According to rVV10, C20H12I2N4O4 (Cc) has an average distance from the I site to its first coordination shell of 2.105 angstrom. According to r²SCAN+D3(BJ), C7H4I2Se (P2_1/m) has an average distance from the I site to its first coordination shell of 2.116 angstrom.